First-principles data

formula & system & theory & remark & result \\
\hline
amorphous Si$_{3}$N$_{4}$ bearing 4.3 NH$_{2}$ groups and 4.3 NH groups per square nanometer & surface N atom (bonded to 3 Si, and to Hf of the adsorbate; 1.5 Å below the adsorbate-free surface's top heavy atom) beside intact adsorbed HfF4, areal coverage of 0.86 per square nanometer & PBEsol ΔSCF on r2SCAN+rVV10 geometries & its lab check passed, but had no case like this; one small patch, and a learned potential made the glass; the surface is metastable, as it has a lower form & N 1s core-electron binding energy (CEBE) from the adsorbate-free substrate's vacuum level on a scale anchored to one measured line 401.97 eV; XPS chemical shift of N 1s from the substrate component 0.80 eV \\
α-cristobalite SiO$_{2}$(101) with 4.9 Q³ silanols/nm² & N atom (in a molecule with no bond to the surface; bonded to H and 2 C; donating an H bond to O) of intact adsorbed imidazole, areal coverage of 0.61 per square nanometer & HSE06 ΔSCF on r2SCAN+rVV10 geometries & its lab check passed, but had no case like this & N 1s core-electron binding energy (CEBE) from the adsorbate-free substrate's vacuum level on a scale anchored to one measured line 406.29 eV \\